DFT results

- Li2RhGa [F-43m, #216], neutral v_Li center (next to 4 Ga and 4 Li), 32-atom cell, from the pure elements: r²SCAN defect formation energy 1.1 eV
- Sc6Ru5 [Immm, #71]: r²SCAN density 6.613 g/cc, avg. NN distance rNN 2.719 Å, length of lattice vector a 4.528 Å, lattice constant b 6.394 Å, c-axis length 13.44 Å, mean separation ⟨d⟩ between ruthenium and its 8 closest neighbors 2.759 Å
- (110)-oriented GdHg surface [Pm-3m, #221], 15.7 Å film: HSE06 (remark: doubtful: it includes the strain energy of another functional's geometry) γ_surf 0.9 J m-2
- ScAl2Si2 [P-3m1, #164]: PBEsol formation energy per atom -0.3 eV/atom
- (10-10)-oriented ScPd2Ga surface [P63/mmc, #194], 7.4 Å film: r2SCAN+SOC N(E) within ~0.2 eV of EF 0.634 states/eV per atom
- SrInAlTe4, (100) slab, about 12 Å thick (on the ordered crystal's own axes): PBEsol CBM depth below vacuum 4.4 eV
- Ru8GeSi7 [P4/mmm, #123], Sb_Si center (site 5 of 5), 14.3% Sb: MGGAC N(E) within ~0.4 eV of EF 0.251 states/eV per atom
- (11-20)-oriented MgPtO3 surface [R3c, #161], 5.2 Å film: r²SCAN E_vac − E_VBM 6.2 eV
- In4HgSe3 [Pmn21], (110) surface, 12.0 Å film: LDA E_vac − E_VBM 4.5 eV
- NpSeO5 [P21/m, #11], 2D slab, 1 layer: HSE06+D3(BJ) (remark: doubtful) calculated band-gap energy 3.4 eV
- CaMnP2O7 [P-1, #2], F_O center (site 7 of 7), 1 in 28: HISS calculated width of the largest electronic gap close to EF 3.667 eV, calculated electronic gap between occupied and empty levels 2.009 eV, total spin magnetic moment of the cell 19 μ_B, maximum local spin moment 4.506 μ_B
- HgS [P42/mnm, #136], Au_Hg center, 1 in 16: r²SCAN length of lattice vector a 7.215 Å, c-axis length 4.166 Å, mean distance between the dopant and its 4 nearest neighbours 2.477 Å, ΔV_atom/V_atom -0.837 %
- Sr2MgZn, (110) slab, about 8 Å thick, with Ga for the outermost Mg: PBEsol avg. NN distance rNN 3.283 Å, thickness between the outermost atoms 5.602 Å, shortest interatomic distance between a substituted site and the remainder of the film 3.232 Å
- InAl4N2P3 [R3m, #160]: HISS calculated width of the largest electronic gap close to EF 1.140 eV, calculated electronic gap between occupied and empty levels 1.140 eV
- Zr2AlN [P63/mmc, #194]: SCAN+rVV10 calculated band-gap energy 0.0 eV
- TiRuFeAl [F-43m, #216], Os_Ru center, 1 in 8: PBEsol N(E) within ~0.4 eV of EF 0.939 states/eV per atom, DOS spin polarization near EF -42.18 %, total spin magnetic moment of the cell 6.255 μ_B, maximum local spin moment 0.907 μ_B
- (101)-oriented HfTiCu surface [P4/mmm, #123], 11.7 Å film: HSE06 (remark: doubtful: it includes the strain energy of another functional's geometry) γ_surf 2.3 J m-2
- ZrNiAuAl [P-3m1, #164]: SevenNet-0 (machine-learned potential) Voigt–Reuss–Hill shear modulus 27.88 GPa, Hill-averaged Young's modulus 78.25 GPa, elastic stiffness constant C11 170.7 GPa, elastic stiffness constant C12 122.3 GPa, elastic stiffness constant C13 111.0 GPa, elastic stiffness constant C33 182.9 GPa
- In3Ga5P8 [Fmm2, #42], Zn_Ga center (site 1 of 4), 1 in 10: HSE06 calculated width of the largest electronic gap close to EF 1.879 eV, calculated electronic gap between occupied and empty levels 0.000 eV
- YCu3Al2 [Cmmm, #65], neutral v_Cu center (8-fold site), 36-atom cell, from the pure elements: PBEsol defect formation energy 1.5 eV
- (001)-oriented OsGa2 surface [Fddd, #70], 4.3 Å film: HISS (remark: doubtful: the k-mesh, or the interpolation on it, may be too coarse) workfunction 4.8 eV
- (11-20)-oriented CoAgCu2 surface [R3m, #160], 5.2 Å film: r²SCAN N(E) within ~0.2 eV of EF 0.431 states/eV per atom, DOS spin polarization near EF -23.75 %, maximum local spin moment 2.091 μ_B
- Mg3PtAl3Ge2 [P-62m, #189], Pb_Ge center, 1 in 6: MS-PBEl (remark: doubtful: it includes the strain energy of another functional's geometry) ΔE_sub 0.9 eV
- Ba2SrIn2P4 [C2/m]: PBEsol effective mass of electrons 0.27 m₀